rev-vdW-DF2//r²SCAN+rVV10 run on pristine Ru(0001), reaction Hf(NMe2)4 → C8H23HfN4* + H* (by C-H scission; Hf(NMe2)4 = tetrakis(dimethylamido)hafnium) at a full inhibitor layer of CF3COOH (bound by CF3COOH → C2O2F3* + ½ H2; 6.3 per nm²), simulation cell cross-section 1.57 nm² (remark: not checked against measurements; a higher saddle may lie on the way; other bonds change too; the adsorbed precursor is ionized, so this holds only at about one per cell; the inhibitors move aside, over an unknown barrier) finished: surface reaction barrier starting from the adsorbed state = 3.51 eV
rev-vdW-DF2//r²SCAN+rVV10 run on amorphous HfO2 with 6.7 OH per nm², reaction SiMe2(tBu)(NMe2) → SiMe2(tBu)* + NMe2* (with further changes of bonds; SiMe2(tBu)(NMe2) = (tert-butyl)(dimethylamino)dimethylsilane), 1.19 nm² cell (remark: r2SCAN+rVV10 missed its lab check on barriers; a lower path may exist; one patch of a glass that a learned potential made) finished: surface reaction barrier starting from the adsorbed state = 1.98 eV, ΔETS (vs. separated reactants) = 1.01 eV
r²SCAN+rVV10 run on otherwise H-terminated Si(001)-(2×1) with rebonded SB steps, reaction PH3(g) → PH2* + H* (dissociative adsorption) at the two atoms of the upper terrace's last dimer (bare Si and bare Si), periodic surface cell, 4.73 nm² (remark: this method missed its lab check on barriers) finished: barrier height referenced to the adsorbed state = 0.55 eV, relative energy of the transition state (zero = separated reactants) = -0.38 eV, reverse barrier = 1.97 eV
ωB97M-V//r²SCAN+rVV10 run on otherwise H-covered Ge(110), reaction SiH2CH3* → SiH* + CH4(g) (elimination from an adsorbed fragment; the group's CH3 leaves with one of its own H atoms) at two bonded surface atoms (Ge-SiH2CH3 and Ge-H), 1.36 nm² cell (remark: not checked against measurements) finished: barrier height with respect to the start of the path = 2.95 eV, reverse barrier from the adsorbed products = 1.07 eV